Relaxed structures from a DFT study of Si2Cl6 adsorbed on GaN(0001), with NH2 on three in four of the top Ga atoms and NH3 on the rest

They can include metastable forms and reference structures, such as a clean host or a free molecule. Learned potentials proposed many of the starting structures, and made any amorphous part.

A slab (Cl6Ga48H36N60Si2), relaxed in r2SCAN+rVV10 with the first 57 atoms held:
152
Lattice="11.0056 0 0 -5.5028 9.5311 0 0 0 33" pbc="T T F"
H 1.828 0.011 5
H -0.904 1.588 5
H 1.828 3.165 5
H 7.331 3.188 5
H 4.598 4.766 5
H 7.33 6.342 5
H 1.827 6.365 5
H -0.904 7.942 5
H 1.828 9.52 5
N 7.339 0.003 6.02
N 4.586 1.588 5.954
N 10.085 1.588 6.02
N 1.836 3.18 6.02
N 7.339 3.174 6.02
N -0.917 4.766 5.954
N 4.582 4.766 6.02
N -3.667 6.357 6.02
N 1.836 6.351 6.02
N -0.921 7.942 6.02
N 4.586 7.943 5.954
N -3.667 9.528 6.02
Ga 3.708 0.068 6.603
Ga 0.917 1.588 6.64
Ga 6.341 1.589 6.604
Ga 3.708 3.109 6.603
Ga -1.795 3.245 6.604
Ga 0.839 4.766 6.603
Ga 6.42 4.766 6.64
Ga -1.795 6.286 6.603
Ga 3.708 6.422 6.603
Ga 0.917 7.943 6.64
Ga 6.342 7.943 6.603
Ga 3.708 9.463 6.604
N 3.668 0 8.56
N 9.171 0 8.56
N 0.917 1.589 8.56
N 6.42 1.589 8.56
N -1.834 3.177 8.56
N 3.668 3.177 8.56
N 0.917 4.766 8.56
N 6.42 4.766 8.56
N -1.834 6.354 8.56
N 3.668 6.354 8.56
N -4.586 7.943 8.56
N 0.917 7.943 8.56
Ga 1.834 0 9.198
Ga 7.337 0 9.198
Ga -0.917 1.589 9.198
Ga 4.586 1.589 9.198
Ga 1.834 3.177 9.198
Ga 7.337 3.177 9.198
Ga -0.917 4.766 9.198
Ga 4.586 4.766 9.198
Ga -3.668 6.354 9.198
Ga 1.834 6.354 9.198
Ga -0.917 7.943 9.198
Ga 4.586 7.943 9.198
N 1.834 0.006 11.142
N -0.914 1.585 11.137
N 4.585 1.59 11.144
N 1.829 3.175 11.137
N 7.336 3.18 11.136
N -0.918 4.764 11.147
N 4.591 4.764 11.135
N 1.833 6.359 11.138
N 7.335 6.352 11.141
N 4.589 7.945 11.144
N 1.832 9.529 11.139
N -0.913 7.942 11.152
Ga 3.664 0.004 11.781
Ga 9.168 0.004 11.787
Ga 0.914 1.591 11.806
Ga 6.424 1.591 11.785
Ga 3.662 3.184 11.782
Ga 9.168 3.166 11.785
Ga 0.923 4.767 11.785
Ga 6.42 4.764 11.802
Ga -1.841 6.349 11.781
Ga 3.671 6.349 11.777
Ga -4.579 7.945 11.789
Ga 0.927 7.945 11.798
N 3.671 0.001 13.744
N 9.163 0 13.729
N 0.915 1.59 13.74
N 6.425 1.59 13.721
N 3.659 3.184 13.718
N 9.169 3.161 13.723
N 0.924 4.773 13.725
N 6.422 4.767 13.735
N 3.669 6.348 13.71
N -1.841 6.351 13.746
N -4.574 7.949 13.733
N 0.925 7.946 13.754
Ga 4.593 1.608 14.304
Ga -0.913 4.748 14.3
Ga -0.912 7.939 14.289
Ga 4.585 7.937 14.291
Ga 1.831 0.014 14.416
Ga 7.342 0.013 14.419
Ga 10.093 1.577 14.409
Ga 1.828 3.178 14.403
Ga 7.336 3.185 14.402
Ga 4.589 4.763 14.394
Ga 1.849 6.35 14.404
Ga 7.314 6.351 14.417
N 1.927 0.194 16.3
N 7.294 0.17 16.315
N 10.116 1.395 16.314
N 4.588 1.716 16.291
N 1.694 3.211 16.31
N 7.442 3.234 16.308
N -0.937 4.606 16.279
N 4.594 4.661 16.302
N 1.98 6.357 16.312
N 7.153 6.351 16.316
N 4.595 7.892 16.279
H 4.583 2.728 16.537
H -1.802 4.094 16.545
H 3.739 1.259 16.643
H 1.822 2.242 16.613
H 7.392 2.262 16.623
H -0.088 4.081 16.563
H 5.378 5.222 16.634
H 3.743 7.403 16.592
H 5.438 7.372 16.574
Cl -0.925 7.938 16.612
H 4.62 8.869 16.608
H 8.208 0.122 16.748
H 1.012 0.253 16.733
H 5.426 1.265 16.666
H 9.291 1.815 16.731
H -0.123 1.937 16.702
H 2.486 3.692 16.725
H 6.601 3.654 16.693
H 3.781 5.167 16.651
H -0.927 5.512 16.74
H 1.649 5.467 16.676
H 7.461 5.461 16.699
H -3.236 7.038 16.735
H 1.311 7.029 16.671
H -3.061 8.996 16.774
H 1.216 8.998 16.761
H -0.038 6.647 18.849
H 1.501 5.999 18.971
N 0.516 5.85 19.131
Cl 1.009 1.31 19.479
Cl 3.321 3.697 19.468
Cl -1.796 3.912 19.573
Si -0.024 4.701 20.239
Si 1.617 3.028 20.395
Cl -0.396 5.422 22.123
Cl 2.063 2.596 22.331
